Calculated properties

## CaRuGa2 (space group Pnma), (100)-oriented surface, 7.3 Å slab
HSE results
remark: doubtful
computed energy gap: 0.21 eV

## RbVN2 (space group Fd-3m), Nb_V center, with 25% niobium
AM05 results
computed widest DOS gap near the Fermi level E_F: 0.781 eV
computed E_LUMO − E_HOMO: 0.781 eV

## Sc3SiSe, film with its surfaces parallel to the (100) planes, ca. 15 Å thick, in the ordered crystal's own setting, outermost Sc sites occupied by Fe
r²SCAN results
net magnetization: 0.03 Bohr magnetons per atom

## Li2MgCoN2 (space group R3m)
r2SCAN+rVV10 results
remark: not the ground state
net magnetization: 0.50 Bohr magnetons per atom

## Ba2CuAg3O4 (space group C2/m)
PBEsol+D3(BJ) results
formation energy per atom: -1.29 eV per atom

## Sc4N2O3 (space group C2/m)
HSE results
volume per atom: 12.4 Å3/atom

## ordered In0.5Ga0.25Al0.25Te (space group I-42m), (100)-oriented surface, 12.4 Å slab
HSE results
VBM depth below vacuum: 5.43 eV

## Y2PtTe (space group R-3m), (10-10)-oriented surface, 10.6 Å slab
HSE results
work function: 3.38 eV

## RuFeTe4 (space group P2/m), V_Te⁰ center (4-fold site), 24-atom host supercell, chemical potentials taken from the elemental phases
r2SCAN+rVV10 results
formation enthalpy: 3.55 eV

## W5Ag3 (space group Immm), (010)-oriented surface, 11.3 Å slab
GGA-PBEsol results
surface energy γ: 2.34 J m⁻²

## Fr2Te3 (space group Cmc21), (110)-oriented surface, 20.8 Å slab
r2SCAN+D4 results
surface energy γ: 0.20 J m⁻²

## Zn (space group R-3m), Cd substituting for Zn (site 1 of 2), 16.7% Cd
GGA-PBEsol results
electronic density of states near the Fermi level (within about 0.4 eV): 0.266 states/eV per atom

## AgCu5 (space group Amm2), (010) surface, 7.9 Å film
HSE results
electronic density of states near the Fermi level (within about 0.2 eV): 0.251 states/eV per atom

## La3Rh2C2N3 (space group I4/mmm), O substituting for C, 1 in 10
r2SCAN+D3(BJ) results
electronic density of states near the Fermi level (within about 0.4 eV): 0.263 states/eV per atom

## Ca3Ga3Si (space group P-1), neutral Ga vacancy (next to 2 Ga), 28-atom cell
GGA-PBEsol results
electronic density of states near the Fermi level (within about 0.4 eV): 0.549 states/eV per atom

## Li5ReN4 (space group Pmmn), (010)-oriented surface, 6.7 Å slab
GGA-PBEsol results
computed lowest direct bandgap: 2.516 eV

## La2SnSe5 (space group Pbam), (100)-oriented surface, 4.0 Å slab
r²SCAN results
conduction band minimum below the vacuum level: 5.03 eV

## BaZnAl3 (space group I-4m2), (100)-oriented surface, 13.4 Å slab
r²SCAN results
nearest-neighbor distance averaged over all atoms: 2.821 Å
geometric slab thickness excluding atomic radii: 11.74 Å
min. internuclear distance: 2.594 Å

## Cu3Nb2O8 (space group P-1), Ti_Nb center, 1/4 substitution
SOGGA11 results
remark: not the ground state; doubtful: the moment doesn't fit the electron count, so bands are partly filled on this k-mesh
total spin moment per cell: 2.645 μ_B
largest local spin magnetic moment μ_spin: 0.526 μ_B

## WMo2Cr (space group P4mm)
r²SCAN results
formation energy per atom: 0.11 eV per atom

## Cd4Hg3S6Se (space group R3m), Se_S⁰ center (site 1 of 6), 42-atom host supercell, chemical potentials taken from the elemental phases
r²SCAN results
formation enthalpy: 0.14 eV

## Ti4MoC5 (space group R-3m)
SevenNet-0 (machine-learned potential) results
isotropic shear modulus μ (Hill approximation): 129.9 GPa
Young's modulus (Voigt–Reuss–Hill average): 336.7 GPa
C11: 439.5 GPa
C12: 178.6 GPa
C13: 205.6 GPa
C33: 420.2 GPa

## MgAc2O4 (space group I4/mmm), (100) surface, 5.9 Å film
HSE results
nearest-neighbor distance averaged over all atoms: 2.144 Å
geometric slab thickness excluding atomic radii: 4.412 Å
min. internuclear distance: 1.972 Å

## InAl5P2As4 (space group Pm), V_As⁰ center (site 3 of 4), 24-atom host supercell, chemical potentials taken from the elemental phases
GGA-PBEsol results
formation enthalpy: 3.07 eV

## ordered ZnSnP1.5Sb0.5 (space group C2)
HSE results
formation energy per atom: -0.20 eV per atom

## spinel Sc2MnS4, Li_i⁰ center, 28-atom simulation cell
GGA-PBEsol results
remark: not the ground state
total spin moment per cell: 19.09 μ_B
largest local spin magnetic moment μ_spin: 4.051 μ_B

## Cd2Zn5S5Se2 (space group R3m)
r²SCAN results
formation energy per atom: -0.88 eV per atom

## ScZnIn2 (space group P4/mmm), neutral In vacancy, 32-atom cell, from the pure elements
GAM results
remark: doubtful: it includes the strain energy of another functional's geometry
formation enthalpy: 2.27 eV

## Fe2Al (space group I41/amd), (001) surface, 22.3 Å film
GAM results
computed energy gap: 0.00 eV

## Zn3S2Se (space group P-4m2), Br_S center (site 2 of 2), 1/16 substitution
PET-OMat-S (machine-learned potential) results
substitution energy: 0.74 eV

## InGa7PSb7 (space group Cm), neutral Sb interstitial, 32-atom cell, from the pure elements
HSE results
remark: doubtful: it includes the strain energy of another functional's geometry
formation enthalpy: 3.37 eV

## Ba2Pd5B4 (space group C2/m), Ga_B center (9-fold site), 1/12 substitution
PET-OMat-S (machine-learned potential) results
substitution energy: 0.50 eV